Simulation summary

| Crystal | Case | Theory | Remark | Stretched Mo-F bond length in the TS geometry (bond breaking) [Å] | abs(ν_imag) at the TS, rigid slab [1/cm] | net adsorbate charge at the transition state from Bader analysis [e] | ΔZPE‡ (forward) [eV] |
|---|---|---|---|---|---|---|---|
| the reaction MoF6* → MoF5* + F* on Si-terminated Mo3Si(110) precovered with 7.4 Cl per nm² | 1.35 nm² cell | rev-vdW-DF2 | the layer rearranges into a higher form than its reference, and a lower one may exist | 2.92 | 23 | -1.20 | 0.00 |